Calculated properties

## clean Cu(111) surface, HfCl4 adsorbed on a full inhibitor layer of acetylacetone (enol) (bound by Hacac → C5H7O2* + ½ H2; 2.7 per nm²), less one molecule per cell,, supercell area of 1.48 nm²
rev-vdW-DF2//r2SCAN+rVV10 results
remark: not checked against measurements; its electronic state is in doubt; the inhibitors move aside, over an unknown barrier
molecular adsorption energy (negative if bound): -1.89 eV